Simulation summary

HfZr₄Se₅Te₅ (No. 156)
functional: LDA
electronic density of states near the Fermi level (within about 0.4 eV): 0.293 states/eV per atom